Computed values

hybrid DFT (HSE06) run on Nb3MoCN2 [Immm], (010) surface, 10.9 Å film finished: work function φ = 3.38 eV
DFT (PBEsol) run on YPdAl5 [P4/mmm], Zn substituting for Pd, 1 in 4 finished: DOS within ~0.4 eV of EF = 0.329 states/eV per atom
DFT (PBEsol) run on La3Cu3Al [P21/m], neutral La vacancy (15-fold site), 28-atom cell finished: DOS within ~0.4 eV of EF = 0.912 states/eV per atom
r2SCAN+rVV10 run on Co2SrN2 [I4/mcm], (100) surface, 6.0 Å film finished: surface energy σ = 2.13 J/m²
rVV10 run on IrLi2I6 [P-31m] finished: atomic volume = 31.6 Å³ per atom
hybrid DFT (HSE06) run on LiCN [Pnma], (110) surface, 10.1 Å film finished: theoretical Eg = 7.07 eV
optB86b-vdW run on PdIrSi2 [P2_1/m], (110) surface, 8.8 Å film finished: DOS within ~0.2 eV of EF = 0.438 states/eV per atom
PET-MAD-S 1.6 (machine-learned potential) run on RhCaN [P4/mmm] finished: formation energy from the elements = -0.76 eV/atom
r2SCAN+D3(BJ) run on BiBr3 [P2_1/c], atomically thin sheet, 1 layer finished: conduction band minimum below the vacuum level = 4.09 eV
r2SCAN+rVV10 run on CrCsSe2 [R-3m] finished: highest spin magnetic moment among all atomic sites = 3.160 μ_B
HSE06+D3 run on Ga2In6TeSe7 [Cm], atomically thin sheet, 1 layer finished: avg. NN distance rNN = 2.583 Å, thickness d from the bottommost to the topmost atom = 5.386 Å, unit cell dimension a = 3.995 Å, b = 13.85 Å
HSE06+D3(BJ) run on Mo3TiS6Se2 [Pmm2], neutral Se vacancy, 48-atom cell finished: DOS within ~0.4 eV of EF = 0.217 states/eV per atom
PBEsol+DMFT run on SnCo8 [I4/mmm], (100) surface, 11.3 Å film finished: maximum long-time d-shell magnetic moment in the paramagnetic phase = 1.218 μ_B, highest instantaneous on-site magnetic moment of the d electrons = 1.742 μ_B, m*/m_band = 2.722
DFT (PBEsol) run on Al2AgPdLa [Cmme], substitutional Ga on the Al site (5-fold site), 1 in 12 finished: substitution energy = -0.01 eV
DFT (PBEsol) run on IrLi2Na2O4 [C2/m], (001) surface, 6.0 Å film finished: work function φ = 2.61 eV
hybrid DFT (HSE06) run on CaSnS2 [P4/nmm], (001) surface, 11.4 Å film finished: theoretical minimum vertical band gap = 1.372 eV
WC run on K2PdF3Cl [Amm2], Ag substituting for Pd, 1 in 4 finished: total spin moment ms of the cell = 1 μ_B, highest spin magnetic moment among all atomic sites = 0.441 μ_B
DFT (PBEsol) run on HfMnPd14 [P4/mmm], neutral Mn-on-Pd antisite (site 2 of 5), 32-atom cell finished: average outward breathing displacement of the defect's nearest neighbours = -0.017 Å, largest displacement magnitude among host-lattice atoms = 0.018 Å
DFT (PBEsol) run on Ba2ZnAs2 [C2/c], Ga substituting for Zn, 1 in 6 finished: theoretical maximum gap around the Fermi energy = 0.591 eV, theoretical energy separation between the highest filled and lowest empty states = 0.000 eV
DFT (PBEsol) run on Ti4RhPd [P4/mmm], neutral Rh vacancy, 54-atom cell, from the pure elements finished: ΔEf = 2.69 eV
r2SCAN+SOC run on HfCs2Cl4Br2 [C2/m], (100) surface, 6.4 Å film finished: E_vac − E_VBM = 6.23 eV
rSCAN run on Cr4WHf [F-43m], neutral Cr vacancy, 24-atom cell, from the pure elements (remark: doubtful: it includes the strain energy of another functional's geometry) finished: ΔEf = 2.58 eV
DFT (r2SCAN) run on Al12FeMn [Amm2], neutral Al vacancy (next to 9 Al, 1 Fe and 1 Mn), 28-atom cell, from the pure elements finished: ΔEf = 1.62 eV
DFT (r2SCAN) run on Ce2N2Se [P-3m1], (11-20) surface, 5.8 Å film finished: surface energy σ = 1.07 J/m²
MACE-MPA-0 (machine-learned potential) run on InAuNiRh [F-43m], substitutional Ga on the Au site, 1 in 8 finished: substitution energy = -1.54 eV
r2SCAN+D3(BJ) run on W2ReS5Se [Cm], sheet, 1 layer finished: formation energy from the elements = -0.64 eV/atom
r2SCAN+rVV10 run on Hf2Si [I4/mcm], substitutional Lu on the Hf site, 1 in 16 finished: substitution energy = 0.68 eV
hybrid DFT (HSE06) run on dreyerite (VBiO4) finished: polycrystalline shear modulus in the Voigt-Reuss-Hill approximation = 39.50 GPa, Young's modulus (Voigt–Reuss–Hill average) = 107.2 GPa, C11 = 200.6 GPa, C12 = 47.38 GPa, C13 = 92.10 GPa, C33 = 296.0 GPa
rev-vdW-DF2 run on PdMg3, (11-20) thin film, about 12 Å thick, with Li for the outermost Mg (remark: doubtful) finished: DOS within ~0.2 eV of EF = 0.408 states/eV per atom
HSE03 run on infinite-layer NiLaO2 finished: highest spin magnetic moment among all atomic sites = 1.042 μ_B
BEEF-vdW run on CaCuO2 [P4/mmm], Ga substituting for Cu, 1 in 8 finished: DOS within ~0.4 eV of EF = 0.161 states/eV per atom
r2SCAN+SOC run on Nb4GeSe8 [C2/m] finished: DOS within ~0.4 eV of EF = 0.487 states/eV per atom